{"formula": "As vacancy close to the interface between Al2O3 and the As-terminated GaAs(001) surface", "case": "3.6 Å into the GaAs from interface 1, the upper As-terminated (001) face of GaAs against Al2O3, at a site bonded to 4 Ga", "xc": "HSE06 hybrid DFT", "remark": "one site in one model; the defect moves or rebonds away from this site; not converged with the cell's size; this method missed its lab check", "transition level above valence band of GaAs (-1/-3) [eV]": 1.11, "transition level below conduction band of GaAs (-1/-3) [eV]": 0.14, "transition level above valence band of amorphous Al2O3 (-1/-3) [eV]": 5.07, "transition level below conduction band of amorphous Al2O3 (-1/-3) [eV]": 0.37}